příbramite (copper antimony diselenide) by r2SCAN+rVV10 -> net moment 0.00 μB per atom
Al$_{2}$B$_{5}$ (space group C2/m) by r2SCAN -> net moment 0.00 μB per atom
MgSc$_{2}$AlZr$_{2}$N$_{6}$ (space group C2/m) by r2SCAN -> net moment 0.00 μB per atom
GeSiC$_{2}$ (space group P-4m2) by r2SCAN+rVV10 -> net moment 0.00 μB per atom